Computed values

Pt8Al in I4/mmm, -2% [001] uniaxial strain by DFT-r2SCAN => average lateral strain 0.866 %